Computed values

We ran r2SCAN on DyVO4 (I4_1/a, No. 88) and found that its mean electron effective mass is 3.20 m_e.